rutile O₂Rh, (110) facet, 12.7 Å film by GGA-PBEsol → density of states within about 0.2 eV of the Fermi level 0.754 states/eV per atom
orthorhombic BCr [#63], (001) facet, 7.2 Å film by GGA-PBEsol (remark: doubtful) → density of states within about 0.2 eV of the Fermi level 0.988 states/eV per atom